Computed values

Task: estimate the rev-vdW-DF2//r2SCAN+rVV10 result for the reaction CoCp2 → Co(C5H5)* + C5H5* (CoCp2 = bis(cyclopentadienyl)cobalt) at a full inhibitor layer of acetic acid (bound by AcOH → C2H3O2* + ½ H2; 6.8 per nm²), less one molecule per cell, on clean cobalt (0001) surface (1.47 nm² of surface per supercell) (remark: not checked against measurements; a structure isn't fully relaxed; from a constrained structure, not a true saddle; the inhibitors move aside, over an unknown barrier).
Answer: transition-state energy referenced to the reactants at infinite separation 3.77 eV and change in transition-state energy on inhibition, inhibited minus uninhibited, most favourable site on each surface 4.63 eV

Task: estimate the transition-state theory on HSE06-D3(BJ)//r2SCAN+rVV10 result for HfCl4 adsorbed on a full inhibitor layer of butyltrihydroxysilane (bound by Si(nBu)(OH)3 + OH* → SiC4H11O3* + H2O; 4.2 per nm²), less one molecule per cell, on amorphous HfO2 with 6.7 OH per nm² (1.19 nm² cell) (remark: not checked against measurements; one patch of a glass that a learned potential made; the reference layer relaxed to a lower form; with estimated vibrations).
Answer: Arrhenius activation energy of molecular desorption at 250 °C 1.70 eV, log10(k_des/s⁻¹) for molecular desorption at 150 °C -3.0, log10(k_des/s⁻¹) for molecular desorption at 250 °C 0.9 and log10(k_des/s⁻¹) for molecular desorption at 350 °C 3.5

Task: estimate the transition-state theory on rev-vdW-DF2//r2SCAN+rVV10 result for tris(methylcyclopentadienyl)yttrium adsorbed on a full inhibitor layer of (dimethylamino)trimethylsilane (bound by SiMe3(NMe2) → SiC5H14N* + ½ H2; 2.0 per nm²) on bare W(110) (1.48 nm² cell) (remark: not checked against measurements; with estimated vibrations).
Answer: Arrhenius activation energy of molecular desorption at 250 °C 0.85 eV, log10(k_des/s⁻¹) for molecular desorption at 150 °C 9.7, log10(k_des/s⁻¹) for molecular desorption at 250 °C 11.7 and log10(k_des/s⁻¹) for molecular desorption at 350 °C 13.0

Q: What does transition-state theory on optB88-vdW//r2SCAN+rVV10 give for the reaction NiCp2 → Ni(C5H5)* + C5H5* (NiCp2 = bis(cyclopentadienyl)nickel) at a full inhibitor layer of aniline (bound by aniline → C6H6N* + ½ H2; 4.5 per nm²), less one molecule per cell, on bare TiN(100) (1.78 nm² cell, gas at 10 Pa) (remark: not checked against measurements; from a constrained structure, not a true saddle; with estimated vibrations)?
A: The log10 of the surface reaction rate constant relative to the adsorbed state, k in s⁻¹, T = 250 °C is -20.5.